At the HSE06 hybrid DFT level, La incorporated on the Al sublattice in corundum (alumina) (charge +2, spin 1, about C1 symmetry, nucleus: Al with 6 O at 1.78 to 2.07 Å, 2.0 Å from the atom with the most spin, mean of 2 alike) shows a quadrupole coupling eQVzz/h of ²⁷Al of 5.99 MHz, a field-gradient asymmetry η of 0.57, a net spin on the atom (in its Voronoi cell) of -0.007 electrons, a net s spin on the atom (in its PAW sphere) of -0.002 electrons, a net p spin on the atom (in its PAW sphere) of -0.003 electrons and a net d spin on the atom (in its PAW sphere) of -0.002 electrons.